Calculated properties

| formula | space group | theory | result |
|---|---|---|---|
| (10-12)-oriented hexagonal Y4GaN3 surface | P6_3/mmc, No. 194 | r²SCAN+rVV10 | surface energy 1.67 J/m² |
| (10-13)-oriented trigonal SrY2Se3 surface | P-3m1, No. 164 | r²SCAN | work function 2.50 eV |